Simulation summary

With PBE, we obtain for InGaO3 in R3m an elastic constant C44 of 79.28 GPa, a ν_H of 0.315, a speed of sound (longitudinal, polycrystalline) of 6.381 km/s, a polycrystalline shear wave velocity of 3.316 km/s and a Θ_D (elastic) of 482.8 K.